Computed values

| Crystal | Space group | Theory | Result |
|---|---|---|---|
| SrAu10Sn | Pmmm, orthorhombic | r²SCAN | enthalpy of formation -0.20 eV/atom |
| TlCu2S2 | I4/mmm | r²SCAN | shear modulus 19.4 GPa; Young modulus 51.1 GPa; Poisson coefficient 0.32; calculated density 6.83 g/cm3; B 46.7 GPa; universal anisotropy index (5G_V/G_R + K_V/K_R − 6) 0.51 |